At the r²SCAN+rVV10 level, the (111) surface of Mg2RuH6 [Fm-3m] shows a surface energy σ of 0.63 J m-2.
According to DFT (PBE), a (331)-oriented surface of Heusler ScPd$_2$Ga has a surface energy σ of 1.30 J m-2.
According to DFT (r2SCAN), a (321)-oriented surface of Mo$_5$SiSb$_2$ [I4/mcm] has a surface energy σ of 1.06 J m-2.
According to DFT (PBE), a (001)-oriented surface of tiemannite (HgSe) has a surface energy σ of 0.10 J m-2.
At the DFT (PBE) level, a (103)-oriented surface of BaSc$_2$Ga$_2$ [I4/mmm] shows a surface energy σ of 0.68 J m-2.
According to r²SCAN+rVV10, the (0001) surface of CsCu2Si [P63/mmc] (another cut) has a surface energy σ of 0.73 J m-2.
At the DFT (PBE) level, a (10-11)-oriented surface of YAuSi [P6$_3$mc] shows a surface energy σ of 1.30 J m-2.
At the r²SCAN+rVV10 level, a (001)-oriented surface of La$_2$Ti$_2$Ge$_2$H$_3$ [I4/mmm] (differently terminated) shows a surface energy σ of 1.62 J m-2.